compound & space group & case & theory & VBM depth below vacuum [eV] \\
\hline
lanthanum orthovanadate(010) slab & Cmce & - & r2SCAN & 7.20 \\
copper(II) aluminate(110) slab & I4$_{1}$/amd & - & r²SCAN+U+rVV10 & 6.19 \\
Ba4NiO6 & R-3c & (11-20) surface, no spin & r²SCAN+rVV10 & 2.88 \\
n = 2 Ruddlesden–Popper Sr$_{3}$Ti$_{2}$O$_{7}$(001) slab & - & - & r2SCAN & 4.03 \\
SrZnPF(102) slab & P4/nmm & - & r2SCAN & 3.65 \\
yttrium sesquisulfide(010) slab & Fddd & - & r2SCAN & 5.54 \\
La$_{3}$Bi$_{5}$O$_{12}$(110) slab & I$\bar{4}$3m & - & r2SCAN & 4.82 \\
RbSc$_{3}$O$_{5}$(101) slab & Pnma & - & r2SCAN & 4.26 \\
lead metastannate(0001) slab & R$\bar{3}$ & - & r2SCAN & 5.35 \\
Zn$_{5}$O$_{4}$F$_{2}$(010) slab & Cm & - & r2SCAN & 6.03 \\
KCaBiF$_{6}$(010) slab & Cmcm & - & r2SCAN & 6.96 \\
MgWN$_{2}$(0001) slab & P6$_{3}$/mmc & - & r2SCAN & 3.68 \\
Bi$_{2}$PdO$_{4}$(001) slab & P4/ncc & - & r2SCAN & 4.58 \\
Rb2CeS3 & C2/m & (10-1) surface & r²SCAN+rVV10 & 4.77 \\
K2TaNbTe4 & P-6m2 & (11-20) surface & r²SCAN+rVV10 & 3.57 \\
Ba$_{5}$Ru$_{2}$O$_{9}$I$_{2}$(0001) slab & P6$_{3}$/mmc & - & r2SCAN & 5.42 \\
Au$_{3}$TaSe$_{4}$(100) slab & P$\bar{4}$3m & - & r²SCAN+rVV10 & 4.69 \\
LiHg$_{2}$InTe$_{4}$(001) slab & I$\bar{4}$2m & - & r²SCAN+rVV10 & 5.61 \\
La$_{3}$Ta$_{3}$N$_{8}$(001) slab & P2$_{1}$/c & - & r2SCAN & 5.00 \\
calcium dioxide(100) slab & Pa$\bar{3}$ & - & r²SCAN+rVV10 & 4.28 \\
Al$_{2}$Si$_{2}$O$_{7}$(110) slab & C2/c & - & r2SCAN & 8.33 \\
NaSr(BF$_{4}$)(SO$_{4}$) & Pmmn & (100) face & r2SCAN & 7.23 \\
GaAlO$_{3}$(10$\bar{1}$) slab & P2$_{1}$/c & - & r2SCAN & 6.77 \\
MgZn$_{4}$Te$_{5}$(120) slab & I$\bar{4}$ & - & r²SCAN+rVV10 & 5.53 \\